Calculations on a Zn atom (neighbours O at 1.84, 1.86 and 2.05 Å; nearest metal Zn at 2.67 Å; 2.53 Å from the defect) at an O vacancy (charge +2; the missing O was bonded to 2 Ga and 1 Zn; nearest metals Ga at 2.0 Å, Ga at 2.1 Å, Zn at 2.5 Å, Ga at 3.3 Å and Ga at 3.4 Å) in amorphous Ga-Zn oxide (Ga:Zn = 1:1) with HSE06 on r²SCAN geometries (remark: such values missed their lab check; a learned potential made the glass; the sign means little, as η is near 1) yield a ⁶⁷Zn quadrupolar coupling constant C_Q of 48.4 MHz and a η (EFG) of 1. With HSE06 on r²SCAN geometries, we obtain for a Zn atom (bonded to 4 O at 1.93 to 1.99 Å) in amorphous gallium zinc oxide with an atomic Ga:Zn ratio of 1:5 (pristine structure from quench run 3) (remark: such values missed their lab check; a learned potential made the glass; the sign means little, as η is near 1) a ⁶⁷Zn quadrupolar coupling constant C_Q of 14.3 MHz. With r²SCAN, we obtain for a Zn atom (bonded to 4 O; 2.68 Å from the defect) at an O vacancy holding two H (charge 0; as two H on metals; the missing O was bonded to 4 Zn; nearest metals Zn at 1.7 Å, Zn at 2.0 Å, Zn at 2.5 Å, Zn at 3.1 Å and Zn at 3.4 Å) in amorphous indium zinc oxide with an atomic In:Zn ratio of 1:3 (remark: such values missed their lab check; a learned potential made the glass; includes a lasting rearrangement of the glass) a ⁶⁷Zn quadrupolar coupling constant C_Q of -19.8 MHz and a η (EFG) of 0.85. With r²SCAN, we obtain for a Zn atom (neighbours O at 1.95, 1.97, 2.06 and 2.12 Å; nearest metal Ga at 2.84 Å; 3.94 Å from the defect) at an O vacancy (charge +2; the missing O was bonded to 3 Ga; nearest metals Ga at 2.5 Å, Ga at 3.3 Å, Zn at 3.3 Å, Zn at 3.4 Å and Ga at 3.5 Å) in amorphous gallium zinc oxide with an atomic Ga:Zn ratio of 2:1 (remark: such values missed their lab check; a learned potential made the glass; includes a lasting rearrangement of the glass) a ⁶⁷Zn quadrupolar coupling constant C_Q of -20.4 MHz and a η (EFG) of 0.85. Calculations on a Zn atom (with a share of the trapped electrons; neighbours O at 1.98, 2.01 and 2.04 Å; nearest metal In at 2.56 Å; 1.89 Å from the defect) at an O vacancy holding one H (charge -1; as H on metal; the missing O was bonded to 2 In and 2 Zn; nearest metals Zn at 1.9 Å, In at 1.9 Å, Zn at 2.4 Å, In at 2.6 Å and Zn at 3.0 Å) in amorphous indium zinc oxide with an atomic In:Zn ratio of 1:2 with LAK on r²SCAN geometries (remark: such values missed their lab check; a learned potential made the glass; it may ionize in a larger cell; metals trap two of the electrons, and in HSE06 such forms are almost never as stable as charge +1) yield a ⁶⁷Zn quadrupolar coupling constant C_Q of 14.4 MHz and a η (EFG) of 0.38. With r²SCAN, we obtain for a Zn atom (bonded to 4 O; 3.96 Å from the defect) at an O vacancy holding one H (charge -1; as H on metal; the missing O was bonded to 3 Ga; nearest metals Ga at 1.5 Å, Ga at 1.9 Å, Ga at 2.0 Å, Zn at 2.5 Å and Zn at 3.4 Å) in amorphous gallium zinc oxide with an atomic Ga:Zn ratio of 1:2 (remark: such values missed their lab check; a learned potential made the glass; it may ionize in a larger cell; metals trap two of the electrons, and in HSE06 such forms are almost never as stable as charge +1) a ⁶⁷Zn quadrupolar coupling constant C_Q of -24.0 MHz and a η (EFG) of 0.67. With LAK on r²SCAN geometries, we obtain for a Zn atom (neighbours O at 1.93, 2.03 and 2.32 Å; H at 1.62 Å; nearest metal Zn at 2.79 Å; 1.62 Å from the defect) at interstitial H (charge -1; as H on metal; nearest metals Zn at 1.6 Å, Zn at 1.8 Å, Ga at 2.5 Å, Zn at 3.1 Å and Zn at 3.3 Å) in amorphous In-Ga-Zn oxide (In:Ga:Zn = 1:3:6) (remark: such values missed their lab check; a learned potential made the glass; usually not the lowest form at this charge) a ⁶⁷Zn quadrupolar coupling constant C_Q of 32.1 MHz and a η (EFG) of 0.67. With HSE06 on r²SCAN geometries, we obtain for a Zn atom (bonded to 4 O at 1.98 to 2.05 Å) in amorphous indium gallium zinc oxide with an atomic ratio of In:Ga:Zn = 5:1:6 (pristine structure from quench run 7) (remark: such values missed their lab check; a learned potential made the glass; the sign means little, as η is near 1) a ⁶⁷Zn quadrupolar coupling constant C_Q of 14.0 MHz. With LAK on r²SCAN geometries, we obtain for a Zn atom (bonded to 4 O; 3.77 Å from the defect) at an O vacancy (charge +2; the missing O was bonded to 2 In and 2 Zn; nearest metals In at 2.3 Å, In at 2.6 Å, Zn at 2.7 Å, Zn at 3.0 Å and Zn at 3.1 Å) in amorphous indium gallium zinc oxide with an atomic ratio of In:Ga:Zn = 2:1:3 (remark: such values missed their lab check; a learned potential made the glass) a ⁶⁷Zn quadrupolar coupling constant C_Q of -15.0 MHz. Calculations on a Zn atom (bonded to 4 O at 1.95 to 2.06 Å) in amorphous indium zinc oxide with an atomic In:Zn ratio of 1:5 (pristine structure from quench run 5) with HSE06 on r²SCAN geometries (remark: such values missed their lab check; a learned potential made the glass) yield a ⁶⁷Zn quadrupolar coupling constant C_Q of 18.1 MHz. With LAK on r²SCAN geometries, we obtain for a Zn atom (bonded to 5 O; 2.84 Å from the defect) at interstitial H (charge -1; as a hydroxyl; nearest metals Ga at 2.4 Å, Zn at 2.5 Å, In at 2.6 Å, Zn at 2.8 Å and Zn at 2.8 Å) in amorphous indium gallium zinc oxide with an atomic ratio of In:Ga:Zn = 1:3:2 (remark: such values missed their lab check; a learned potential made the glass; metals trap two of the electrons, and in HSE06 such forms are almost never as stable as charge +1) a ⁶⁷Zn quadrupolar coupling constant C_Q of -20.9 MHz. With HSE06 on r²SCAN geometries, we obtain for a Zn atom (neighbours O at 1.93, 2.05 and 2.31 Å; H at 1.60 Å; nearest metal Ga at 2.83 Å; 1.6 Å from the defect) at interstitial H (charge -1; as H on metal; nearest metals Zn at 1.6 Å, Zn at 1.8 Å, Zn at 2.9 Å, In at 3.3 Å and Ga at 3.5 Å) in amorphous indium gallium zinc oxide with an atomic ratio of In:Ga:Zn = 1:2:1 (remark: such values missed their lab check; a learned potential made the glass; usually not the lowest form at this charge; includes a lasting rearrangement of the glass; the sign means little, as η is near 1) a ⁶⁷Zn quadrupolar coupling constant C_Q of -29.1 MHz and a η (EFG) of 0.92. With LAK on r²SCAN geometries, we obtain for a Zn atom (bonded to 5 O; 2.32 Å from the defect) at interstitial H (charge +1; as a hydroxyl; nearest metals Zn at 2.3 Å, Zn at 2.4 Å, Ga at 2.4 Å, Ga at 2.5 Å and In at 3.0 Å) in amorphous In-Ga-Zn oxide (In:Ga:Zn = 2:3:1) (remark: such values missed their lab check; a learned potential made the glass) a ⁶⁷Zn quadrupolar coupling constant C_Q of 16.2 MHz. Calculations on a Zn atom (bonded to 3 O; to 4 O without the defect; 1.54 Å from the defect) at an O vacancy with one H 2.2 Å away (charge -1; as H on metal; the missing O was bonded to 1 In and 3 Zn; the metals nearest to the vacant site are Zn at 1.5 Å, In at 1.9 Å, Zn at 2.4 Å, Zn at 2.5 Å and Zn at 3.7 Å) in amorphous indium gallium zinc oxide with an atomic ratio of In:Ga:Zn = 2:1:2 with LAK on r²SCAN geometries (remark: such values missed their lab check; a learned potential made the glass; metals trap two of the electrons, and in HSE06 such forms are almost never as stable as charge +1) yield a ⁶⁷Zn quadrupolar coupling constant C_Q of 12.6 MHz. Calculations on a Zn atom (bonded to 4 O; 3.49 Å from the defect) at an O vacancy with one H 2.5 Å away (charge -1; as H on metal; the missing O was bonded to 2 In, 1 Ga and 1 Zn; the metals nearest to the vacant site are In at 1.8 Å, In at 1.9 Å, In at 2.7 Å, In at 3.3 Å and Ga at 3.6 Å) in amorphous indium gallium zinc oxide with an atomic ratio of In:Ga:Zn = 5:1:3 with r²SCAN (remark: such values missed their lab check; a learned potential made the glass; it may ionize in a larger cell; metals trap two of the electrons, and in HSE06 such forms are almost never as stable as charge +1) yield a ⁶⁷Zn quadrupolar coupling constant C_Q of 16.1 MHz and a η (EFG) of 0.89.